{"formula": "CoSbS3", "sg": "Pnma, orthorhombic", "xc": "r²SCAN+rVV10", "total magnetic moment per atom [Bohr magnetons per atom]": 0.00}
{"formula": "RbSb2O5F", "sg": "I4_1md, tetragonal", "xc": "r²SCAN+rVV10", "total magnetic moment per atom [Bohr magnetons per atom]": 0.00}
{"formula": "BaCu2O2", "sg": "C222, orthorhombic", "xc": "GGA-PBEsol", "total magnetic moment per atom [Bohr magnetons per atom]": 0.00}
{"formula": "CaMnO2", "sg": "Pmmn, orthorhombic", "xc": "GGA-PBEsol", "total magnetic moment per atom [Bohr magnetons per atom]": 0.00}
{"formula": "InBr", "sg": "Cmcm, orthorhombic", "xc": "r²SCAN+U", "total magnetic moment per atom [Bohr magnetons per atom]": 0.00}
{"formula": "TiCuSiP", "sg": "P4/nmm, tetragonal", "xc": "r²SCAN", "total magnetic moment per atom [Bohr magnetons per atom]": 0.00}
{"formula": "MnCoPtAl", "sg": "R-3m, rhombohedral", "xc": "r²SCAN", "total magnetic moment per atom [Bohr magnetons per atom]": 1.25}
{"formula": "Be4AlPS4", "sg": "P21", "xc": "GGA-PBE", "total magnetic moment per atom [Bohr magnetons per atom]": 0.00}
{"formula": "Mn5FeP3", "sg": "Ama2, orthorhombic", "xc": "GGA-PBE", "total magnetic moment per atom [Bohr magnetons per atom]": 0.39}
{"formula": "LaIr2Ga3", "sg": "P6/mmm, hexagonal", "xc": "r²SCAN", "total magnetic moment per atom [Bohr magnetons per atom]": 0.00}
{"formula": "K2MnI6", "sg": "P2_1/c, monoclinic", "xc": "GGA-PBE", "total magnetic moment per atom [Bohr magnetons per atom]": 0.00}
{"formula": "PtIBr", "sg": "P3m1", "xc": "r²SCAN+D4", "total magnetic moment per atom [Bohr magnetons per atom]": 0.00}
{"formula": "scheelite SrWO4", "sg": "I4_1/a, tetragonal", "xc": "HSE", "total magnetic moment per atom [Bohr magnetons per atom]": 0.00}
{"formula": "Cs3Pb3BiSb2", "sg": "P3m1, trigonal", "xc": "r²SCAN", "total magnetic moment per atom [Bohr magnetons per atom]": 0.00}
{"formula": "BiF3", "sg": "P6_3/mmc, hexagonal", "xc": "r²SCAN", "total magnetic moment per atom [Bohr magnetons per atom]": 0.00}
{"formula": "Li4BaTe3", "sg": "P4/mmm, tetragonal", "xc": "r²SCAN", "total magnetic moment per atom [Bohr magnetons per atom]": 0.00}